Calculated properties

PBEsol on HSE06 geometries gives a pair made of an O self-interstitial and substitutional S on the O site in low quartz (SiO₂) (q = +1, S = 1/2, approximately C1 symmetry) a net spin magnetization summed over all O sites of 0.37 electrons, a net spin magnetization summed over all S sites of 0.62 electrons and a net spin magnetization summed over all Si sites of 0.01 electrons.

PBEsol on HSE06 geometries gives substitutional Os on the Zr site in monoclinic ZrO₂ (q = -3, S = 1/2, approximately C1 symmetry) (remark: this charge is never the stable one) a net spin magnetization summed over all O sites of 0.20 electrons, a net spin magnetization summed over all Os sites of 0.82 electrons and a net spin magnetization summed over all Zr sites of -0.03 electrons.